Crystal; Space group; Case; Functional; Remark; Surface energy [J/m2]
ZrNb2CN2; P-3m1; (10-10) surface, 5.5 Å film; HSE; doubtful: it includes the strain energy of another functional's geometry; 2.42
LuYO4(010) surface; Cm; 3.6 Å thick; HSE; -; 1.25